Computed values

LiIrF5 in C2/c by HSE06 => maximum magnitude of the atomic-sphere moment μ(Ir) 0.52 Bohr magnetons
La2NiMnO6 in P21/c by HSE06 => maximum magnitude of the atomic-sphere moment μ(Mn) 2.72 Bohr magnetons, maximum magnitude of the atomic-sphere moment μ(Ni) 1.67 Bohr magnetons [measured: La2NiMnO6 (double perovskite): ordered moment = 3 μB (ceramic, for Mn, neutron diffraction), ordered moment = 1.9 μB (ceramic, for Ni, neutron diffraction)]
orthorhombic V3O4F2 in Pmn2_1, orthorhombic by HSE06 => maximum magnitude of the atomic-sphere moment μ(V) 1.50 Bohr magnetons
orthorhombic ordered Rb2PtAs0.5P0.5 in Amm2, orthorhombic by HSE06 => maximum magnitude of the atomic-sphere moment μ(P) 0.17 Bohr magnetons, maximum magnitude of the atomic-sphere moment μ(Pt) 0.14 Bohr magnetons
triclinic AgPd(SO4)2 in P-1, triclinic by HSE06 => maximum magnitude of the atomic-sphere moment μ(Pd) 0.63 Bohr magnetons
tetragonal LaRhPdP2 in P4/nmm, tetragonal by HSE06 => maximum magnitude of the atomic-sphere moment μ(Rh) 0.44 Bohr magnetons
trigonal CsU(AsO4)2 in P-3m1, trigonal by HSE06 => maximum magnitude of the atomic-sphere moment μ(U) 0.88 Bohr magnetons
monoclinic CuMgMn3O8 in Cm, monoclinic by HSE06 => maximum magnitude of the atomic-sphere moment μ(Mn) 2.67 Bohr magnetons, maximum magnitude of the atomic-sphere moment μ(Cu) 0.73 Bohr magnetons, maximum magnitude of the atomic-sphere moment μ(O) 0.12 Bohr magnetons